{"compound": "rhombohedral CsGeI3", "method": "r2SCAN and r2SCAN+rVV10", "remark": "signs depend on the cell's orientation", "Pockels coefficient (r51) [pm/V]": -44.7, "Pockels coefficient (r22) [pm/V]": 28.4, "Pockels coefficient (r13) [pm/V]": -24.0, "Pockels coefficient (r33) [pm/V]": -23.0}
{"compound": "tetragonal PrVO4", "space_group": "I4_1/amd, #141", "method": "r2SCAN", "nearest neighbours (V–O) [Å]": 1.71, "nearest neighbours (Pr–O) [Å]": 2.44}